{"compound": "beta-titanium(III) chloride", "method": "r2SCAN+rVV10//rev-vdW-DF2", "remark": "not checked against measurements; has imaginary modes; open d shells are described poorly without a U", "Gibbs energy of formation, harmonic approximation, 200 °C, Cl2 pressure 1 bar, from solid Ti [eV/atom]": -1.690, "Gibbs energy of formation, harmonic approximation, 300 °C, Cl2 pressure 1 bar, from solid Ti [eV/atom]": -1.633, "Gibbs energy of formation, harmonic approximation, 400 °C, Cl2 pressure 1 bar, from solid Ti [eV/atom]": -1.576}
{"compound": "Ti4P3", "space_group": "I-43d, no. 220", "method": "r2SCAN+rVV10//rev-vdW-DF2", "remark": "not checked against measurements", "free energy of formation from the elements (solid Ti + black phosphorus) at 200 °C, harmonic approximation [eV/atom]": -1.260, "free energy of formation from the elements (solid Ti + black phosphorus) at 300 °C, harmonic approximation [eV/atom]": -1.256, "free energy of formation from the elements (solid Ti + black phosphorus) at 400 °C, harmonic approximation [eV/atom]": -1.251}
{"compound": "monoclinic Nb12O29", "method": "rev-vdW-DF2", "remark": "not checked against measurements; has imaginary modes; open d shells are described poorly without a U", "Gibbs energy of formation, harmonic approximation, 200 °C, O2 pressure 1 bar, from solid Nb [eV/atom]": -2.462, "Gibbs energy of formation, harmonic approximation, 300 °C, O2 pressure 1 bar, from solid Nb [eV/atom]": -2.398, "Gibbs energy of formation, harmonic approximation, 400 °C, O2 pressure 1 bar, from solid Nb [eV/atom]": -2.335}
{"compound": "L10 PtZn", "method": "RPBE//rev-vdW-DF2", "remark": "not checked against measurements", "free energy of formation at 200 °C from harmonic phonons [eV/atom]": -0.535, "free energy of formation at 300 °C from harmonic phonons [eV/atom]": -0.531, "free energy of formation at 400 °C from harmonic phonons [eV/atom]": -0.527}
{"compound": "PtF4", "space_group": "Fdd2", "method": "optB88-vdW//rev-vdW-DF2", "remark": "not checked against measurements; has imaginary modes", "Gibbs energy of formation, harmonic approximation, 200 °C, F2 pressure 1 bar, from solid Pt [eV/atom]": -1.043, "Gibbs energy of formation, harmonic approximation, 300 °C, F2 pressure 1 bar, from solid Pt [eV/atom]": -0.978, "Gibbs energy of formation, harmonic approximation, 400 °C, F2 pressure 1 bar, from solid Pt [eV/atom]": -0.914}
{"compound": "α-niobium subcarbide", "space_group": "Pnma, no. 62", "method": "optB88-vdW//rev-vdW-DF2", "remark": "not checked against measurements", "free energy of formation at 200 °C from harmonic phonons [eV/atom]": -0.516, "free energy of formation at 300 °C from harmonic phonons [eV/atom]": -0.510, "free energy of formation at 400 °C from harmonic phonons [eV/atom]": -0.505}
{"compound": "zinc-blende aluminium phosphide", "space_group": "F-43m, no. 216", "method": "rev-vdW-DF2", "remark": "not checked against measurements; has imaginary modes", "free energy of formation from the elements (solid Al + black phosphorus) at 200 °C, harmonic approximation [eV/atom]": -0.653, "free energy of formation from the elements (solid Al + black phosphorus) at 300 °C, harmonic approximation [eV/atom]": -0.648, "free energy of formation from the elements (solid Al + black phosphorus) at 400 °C, harmonic approximation [eV/atom]": -0.643}
{"compound": "anti-CdI2-type dititanium oxide", "method": "r2SCAN+rVV10//rev-vdW-DF2", "remark": "not checked against measurements", "Gibbs energy of formation, harmonic approximation, 200 °C, O2 pressure 1 bar, from solid Ti [eV/atom]": -1.865, "Gibbs energy of formation, harmonic approximation, 300 °C, O2 pressure 1 bar, from solid Ti [eV/atom]": -1.829, "Gibbs energy of formation, harmonic approximation, 400 °C, O2 pressure 1 bar, from solid Ti [eV/atom]": -1.794}
{"compound": "MoAl4", "space_group": "Cm", "method": "optB88-vdW//rev-vdW-DF2", "remark": "not checked against measurements", "free energy of formation at 200 °C from harmonic phonons [eV/atom]": -0.243, "free energy of formation at 300 °C from harmonic phonons [eV/atom]": -0.239, "free energy of formation at 400 °C from harmonic phonons [eV/atom]": -0.235}
{"compound": "RuP3", "space_group": "P-1, no. 2", "method": "optB88-vdW//rev-vdW-DF2", "remark": "not checked against measurements", "free energy of formation from the elements (solid Ru + black phosphorus) at 200 °C, harmonic approximation [eV/atom]": -0.485, "free energy of formation from the elements (solid Ru + black phosphorus) at 300 °C, harmonic approximation [eV/atom]": -0.478, "free energy of formation from the elements (solid Ru + black phosphorus) at 400 °C, harmonic approximation [eV/atom]": -0.472}
{"compound": "cupric bromide", "space_group": "C2/m, no. 12", "method": "RPBE//rev-vdW-DF2", "remark": "not checked against measurements; has imaginary modes; open d shells are described poorly without a U", "Gibbs energy of formation, harmonic approximation, 200 °C, Br2 pressure 1 bar, from solid Cu [eV/atom]": -0.055, "Gibbs energy of formation, harmonic approximation, 300 °C, Br2 pressure 1 bar, from solid Cu [eV/atom]": -0.012, "Gibbs energy of formation, harmonic approximation, 400 °C, Br2 pressure 1 bar, from solid Cu [eV/atom]": 0.030}
{"compound": "vanadium(III) chloride", "space_group": "R-3, no. 148", "method": "r2SCAN+rVV10//rev-vdW-DF2", "remark": "not checked against measurements; has imaginary modes; open d shells are described poorly without a U", "Gibbs energy of formation, harmonic approximation, 200 °C, Cl2 pressure 1 bar, from solid V [eV/atom]": -1.395, "Gibbs energy of formation, harmonic approximation, 300 °C, Cl2 pressure 1 bar, from solid V [eV/atom]": -1.335, "Gibbs energy of formation, harmonic approximation, 400 °C, Cl2 pressure 1 bar, from solid V [eV/atom]": -1.277}